First-principles data

Formula	System	Theory	Remark	Result
clean W(110)	C atom (in C5H5; bonded to H and 2 C, and to W of the surface; C-C 1.47 to 1.49 Å, C-surface W 2.14 Å; one of 2 alike) of the adsorbed product of the step RuCp2 → Ru(C5H5)* + C5H5*, areal coverage of 0.88 per square nanometer	RPBE ΔSCF on r2SCAN+rVV10 geometries	not checked against measurements; the product may have lower forms	E_B(C 1s) + Φ(adsorbate-free surface) − E_B(C 1s, C bonded to H, 2 C and Ru in RuCp2 gas) -1.65 eV
α-cristobalite SiO2(101) with 4.9 Q³ silanols/nm²	C atom (in C2H7OSi; bonded to 3 H and Si; one of 2 alike) of the adsorbed product of the step O-SiMe2(NMe2)* + H2O → O-SiMe2(OH)* + HNMe2 (earlier: SiMe2(NMe2)2 binds at O-H and loses NMe2 as HNMe2), areal coverage of 0.61 per square nanometer	HSE06 ΔSCF on r2SCAN+rVV10 geometries	not checked against measurements; the product may have lower forms	ΔBE(C 1s) relative to C bonded to 3 H and 1 Si in Me2Si(NMe2)2(g) 0.36 eV
Mo(110), with half a layer of O in threefold hollows (2×1)	C atom (bonded to 2 H, C and Al; C-C 1.53 Å, C-Al 2.03 Å) of intact adsorbed AlEt3, coverage 0.89 per nm²	PBEsol ΔSCF on r2SCAN+rVV10 geometries	not checked against measurements; at best metastable, as a reacted form is lower	core-level C 1s binding-energy shift (relative to C bonded to 2 H, C and Al in gaseous AlEt3, after adding the adsorbate-free surface's work function) -1.18 eV
hydroxylated monoclinic HfO2(-111) surface (2.3 terminal OH/nm², 2.3 bridging OH/nm²)	C atom (in C3H9Si; bonded to 3 H and Si; one of 3 alike) of reacted SiMe3(OMe) (split into C3H9Si (on O) and CH3O (on Hf)), areal coverage of 0.76 per square nanometer	PBEsol ΔSCF on r2SCAN+rVV10 geometries	not checked against measurements; other products may be lower	core-level C 1s binding-energy shift (relative to C bonded to 3 H and Si in gaseous SiMe3(OMe)) -0.52 eV